Task: estimate the HSE06+SOC result for tetragonal ordered CdTe0.2S0.8 (I-4m2, tetragonal).
Answer: intrinsic carrier concentration n_i at T = 900 K 1.7e+16 per cm³

Task: estimate the r2SCAN+SOC result for monoclinic BiIrP (P21/c, monoclinic) (remark: The undoped crystal's own electrons and holes change the coefficient by 10 μV/K or more up to 10¹⁸ per cm³ at 300 K, up to 10¹⁹ at 600 K and up to 10²⁰ at 900 K, and the second set's often at heavier doping and lower temperature too. Those values, of which some even have their sign reversed, hang on the gap, and on giving electrons and holes the same relaxation time. r2SCAN usually makes a gap too narrow. HSE06 gives these bands a gap of 0.44 eV).
Answer: undoped electrical conductivity over relaxation time along the best-conducting direction at 300 K 0.048 ×10¹⁸ per Ω m s, undoped electrical conductivity over relaxation time along the best-conducting direction at 600 K 1.2 ×10¹⁸ per Ω m s, undoped electrical conductivity over relaxation time along the best-conducting direction at 900 K 4.3 ×10¹⁸ per Ω m s, second-largest principal value of intrinsic σ/τ at 300 K 0.038 ×10¹⁸ per Ω m s, second-largest principal value of intrinsic σ/τ at 600 K 1.1 ×10¹⁸ per Ω m s and second-largest principal value of intrinsic σ/τ at 900 K 4.3 ×10¹⁸ per Ω m s